## Ti6Co5Ir (Immm), -1% uniaxial strain along [010]
r²SCAN results
volume per atom: 13.6 Å³ per atom